At the r2SCAN+rVV10 level, Pd₂CrO₆ [No. 12] (spin-polarized, FM) shows an E_form of -1.0 eV/atom.